Ni at the Σ5 (001) twist GB in fcc Cu, substitutional at the most open Cu site, one solute per 0.64 nm² | r2SCAN (remark: this method missed its lab check) | E$_{seg}$ vs. substitutional solute in bulk Cu (E$_{seg}$ < 0: segregation favored): 0.18 eV
gaseous ZnCl2(NH3), name: amminedichlorozinc | binary-encounter-Bethe (BEB) theory on G0W0 levels//ωB97X-D3(BJ) (remark: not checked against measurements) | electron-impact TICS at 100 eV: 12.6 Å² | electron-impact TICS at 200 eV: 10.4 Å² | electron-impact TICS at 500 eV: 6.43 Å² | electron-impact TICS at 1000 eV: 4.03 Å²